Ta2WCo9 (P4/mmm); r2SCAN; calculated electronic band gap 0.00 eV
B4Ni3O12Pa (C2); HSE06; calculated electronic band gap 0.37 eV